Calculations on MgAgAs-type LuNiSb with PBEsol yield a theoretical min. direct gap of 1.218 eV.
Calculations on trigonal Zr2HfN3 (space group P-3m1) with PBEsol yield an intrinsic resistivity at 300 K of 12.3 uOhm cm.